Formula	System	Method	Remark	Result
methylated a-SiO$_{2}$ (SiOCH model) with 2.8 Si-CH$_{3}$ and 1.4 OH per nm²	reaction Co(CO)3(NO) → Co(CO)2(NO)* + CO, in-plane cell area 1.45 nm², pressure of the gas 10 Pa	transition-state theory on optB88-vdW//r2SCAN+rVV10	not checked against measurements; one patch of a glass that a learned potential made; the slab may have a lower form	Arrhenius activation energy of desorption of the gaseous product (250 °C) 0.37 eV; log10 of the rate constant of desorption of the gaseous product in s⁻¹ (250 °C) 11.1
reaction Ru(cymene)(chd)* → Ru(cyclo[C(C(CH3)2)CHCHC(CH3)CHCH])(chd)* + H* on Ru(0001) precovered with 5.7 NH per nm²	1.59 nm² cell, chd: 1,3-cyclohexadiene, cymene: p-cymene	harmonic transition-state theory on RPBE//rev-vdW-DF2	the barrier may be too high, as the path starts above the reactants' lowest state; may be too fast, as any rise to the separated fragments isn't counted; the reactant is unbound in this method, so this means little	log10 of the forward rate constant in s⁻¹ (200 °C) -11.6; log10 of the forward rate constant in s⁻¹ (300 °C) -7.4; log10 of the forward rate constant in s⁻¹ (400 °C) -4.4